According to HSE12s, the (110) surface of V3P [I-4, no. 82] (film thickness 13.1 Å) has a work function of 3.82 eV.
According to r²SCAN+D3(BJ)-ATM, the (101) surface of Rh5Zn [P4/mmm, no. 123] (film thickness 13.1 Å) has a work function of 4.61 eV.
At the LDA level, the (110) surface of TaIrSi [Pnma, no. 62] (film thickness 6.5 Å) shows a work function of 4.43 eV.
At the r2SCAN level, the (001) surface of CmAs [Fm-3m, no. 225] (film thickness 14.5 Å) shows a work function of 3.90 eV.
According to HSE06, the (110) surface of Mg2La3In [P4/mmm, no. 123] (film thickness 13.8 Å) has a work function of 3.27 eV.
According to r²SCAN+D4, the (11-20) surface of BaTlAs [P3m1, no. 156] (film thickness 4.6 Å) (remark: doubtful) has a work function of 3.01 eV.
At the r2SCAN level, a (11-20)-oriented film of CaNbB4 (roughly 8 Å in thickness, outermost Ca sites occupied by Ba) shows a work function of 2.32 eV.
At the MGGAC level, a 2D form of Nb2CSe2 [R-3m, no. 166] (3L) (remark: doubtful: the differences between the cells may be largely numerical noise or rounding) shows a work function of 5.50 eV.
At the BLYP level, a (0001)-oriented film of MgAg3 (roughly 7 Å in thickness, outermost Ag sites occupied by Zn) (remark: doubtful) shows a work function of 3.12 eV.
At the HSE12s level, a (110) film of ZrTaRu (about 11 Å thick, with Fe for the outermost Ru) shows a work function of 4.06 eV.
According to r²SCAN+rVV10, a 2D form of MnSbTe [P3m1, no. 156] (3L) has a work function of 5.02 eV.
At the PBEsol level, the (001) surface of TaCo2B4 [Immm, no. 71] (film thickness 18.5 Å) shows a work function of 5.09 eV.